Computed values

r²SCAN run on potassium sodium sulfide KNaS in P4/nmm finished: mean atomic volume = 25.8 Å³ per atom